At the r2SCAN meta-GGA level, Zn3InN3 [I41/amd] shows a magnetization M of 0.0 Bohr magnetons per atom.
According to r2SCAN meta-GGA, Al₃Ni₂ [P-4c2] has a magnetization M of 0.0 Bohr magnetons per atom.
According to r²SCAN+rVV10, MoSe [C2/m] has a magnetization M of 0.0 Bohr magnetons per atom.
According to r²SCAN+rVV10, BiCuTiO4 [P21/c] has a magnetization M of 0.0 Bohr magnetons per atom.
According to r²SCAN+U, F₃Fe [P222₁] has a magnetization M of 0.0 Bohr magnetons per atom.
At the r2SCAN meta-GGA level, CCoY [P4₂/mmc] shows a magnetization M of 0.0 Bohr magnetons per atom.
At the r2SCAN meta-GGA level, Ca₃S₅Zn₂ [Pnma] shows a magnetization M of 0.0 Bohr magnetons per atom.
According to r²SCAN+rVV10, CsGeScSe₄ [I-4] has a magnetization M of 0.0 Bohr magnetons per atom.
At the r²SCAN+rVV10 level, Cu₂FPS₄Sn [C2] shows a magnetization M of 0.0 Bohr magnetons per atom.
At the HSEsol level, Cs2RbNbSe4 [Pnma] shows a magnetization M of 0.0 Bohr magnetons per atom.
At the r2SCAN meta-GGA level, O₇Y₂Zr₂ [P1] shows a magnetization M of 0.0 Bohr magnetons per atom.
At the r2SCAN meta-GGA level, Cd₄O₉Sb₂ [P-3c1] shows a magnetization M of 0.0 Bohr magnetons per atom.
At the r²SCAN+rVV10 level, Hf₇S₉ [Cm] shows a magnetization M of 0.0 Bohr magnetons per atom.
According to r2SCAN meta-GGA, Cu₃LaO₆ [Imma] has a magnetization M of 0.0 Bohr magnetons per atom.
At the r2SCAN meta-GGA level, CoLa₂Sn₄ [Amm2] shows a magnetization M of 0.0 Bohr magnetons per atom.
At the r2SCAN meta-GGA level, Al₂FeGe [P6₃/mmc] (remark: the magnetic order is undecided) shows a magnetization M of 0.0 Bohr magnetons per atom.
According to r2SCAN meta-GGA, NbP₂ [C2/m] has a magnetization M of 0.0 Bohr magnetons per atom.
At the r²SCAN+rVV10 level, Nb₂Ni₃P₄ [P2/m] shows a magnetization M of 0.0 Bohr magnetons per atom.
At the r2SCAN meta-GGA level, Ge₅Nb₃ [P3₁] shows a magnetization M of 0.0 Bohr magnetons per atom.
At the r²SCAN+rVV10 level, ClI₂Sb [P1] shows a magnetization M of 0.0 Bohr magnetons per atom.
At the r²SCAN+rVV10 level, Sr2AgF7 [P-1] shows a magnetization M of 0.0 Bohr magnetons per atom.
According to r2SCAN meta-GGA, Au₅FGe₃ [P4/nmm] has a magnetization M of 0.0 Bohr magnetons per atom.
At the r²SCAN+rVV10 level, Tl2SiF6 [Fm-3m] shows a magnetization M of 0.0 Bohr magnetons per atom.
At the r²SCAN+rVV10 level, BiO₅Ru [P-1] shows a magnetization M of 0.0 Bohr magnetons per atom.